Computed values

formula; symmetry; case; functional; result; observed
Ga3AlN4; P3m1; neutral Ga-on-Al antisite, 32-atom cell; HSE06@PBE; "theoretical width of the largest electronic gap close to EF 3.376 eV; theoretical HOMO-LUMO gap 3.376 eV"; Al0.25Ga0.75N (alloy, amorphous): optical gap 4.1 eV (film, from transmission cutoff near 300 nm, UV-visible transmission)
AlGa2BN4; Pm; -; PBEsol+D3(BJ); "theoretical width of the largest electronic gap close to EF 2.520 eV; theoretical HOMO-LUMO gap 2.520 eV"; -
K2TaSbO6; P4/mmm; -; WC; "theoretical width of the largest electronic gap close to EF 0.768 eV; theoretical HOMO-LUMO gap 0.768 eV"; -
ordered Ge0.5Si2.5N4; Pm; Al(Si) (site 4 of 5), 20% Al-doped; HSEsol; "theoretical width of the largest electronic gap close to EF 4.476 eV; theoretical HOMO-LUMO gap 0.000 eV; largest local magnetic moment (spin contribution) 0.333 Bohr magnetons"; -